DFT results

| Formula | Symmetry | System | Method | Remark | E_surf [J/m^2] |
|---|---|---|---|---|---|
| In2GaAsP2(010) surface | Cc, No. 9 | 6.2 Å thick | r²SCAN+D3(BJ) | - | 0.86 |
| Al2GeSiO7 | Cm | (010) surface, 11.8 Å film | revPBE | doubtful: it includes the strain energy of another functional's geometry | 1.30 |
| AlVC2 | P63mc | (10-10) surface, 11.4 Å film | PBEsol | - | 1.91 |
| BaLi2GeS4(100) surface | I-42m, No. 121 | 6.7 Å thick | PBE | - | 0.38 |
| TiWGe2Si2 | C2 | (100) surface, 6.2 Å film | MACE-MPA-0 (machine-learned potential) | - | 1.52 |
| Cu3Zn(110) surface | Pmmm, No. 47 | 8.4 Å thick | PBE | doubtful: it includes the strain energy of another functional's geometry | 1.47 |
| zinc oxide(110) surface | F-43m, No. 216 | 4.9 Å thick | PET-OMAD-S+D3(BJ) (machine-learned potential) | - | 1.41 |
| ordered Hg0.4Zn0.6Se0.2Te0.8(010) surface | Imm2, No. 44 | 6.5 Å thick | PBE+D3 | doubtful: it includes the strain energy of another functional's geometry | 0.43 |